Simulation summary

[r²SCAN] TlAsS2 (P-1): calculated lowest direct bandgap = 1.62 eV [measured: TlAsS2 (lorandite, P21/c): band gap = 1.8 eV]